{"compound": "Nb1 Si2", "space_group": "P6₂22", "system": "V impurity, element-rich limits at μi = μi(pure element) or where a vacancy formation energy reaches zero, other compounds neglected", "method": "PBEsol on r2SCAN geometries", "remark": "the same calculation in r2SCAN missed its lab check; this route is in doubt", "equilibrium activation energy Q for diffusion via Nb vacancies in the Nb-rich limit, measured from its lowest-energy site [eV]": 8.71, "equilibrium activation energy for diffusion by the Nb vacancy mechanism, relative to its most stable site (Si-rich limit) [eV]": 6.73}
{"compound": "N1 Nb2", "space_group": "P3̄1m", "system": "Rh impurity, element-rich limits at μi = μi(pure element) or where a vacancy formation energy reaches zero, other compounds neglected", "method": "r²SCAN", "remark": "this method missed its lab check", "equilibrium activation energy Q for diffusion via Nb vacancies in the Nb-rich limit, measured from its lowest-energy site [eV]": 5.43, "equilibrium activation energy for diffusion by the Nb vacancy mechanism, relative to its most stable site (N-rich limit) [eV]": 3.85}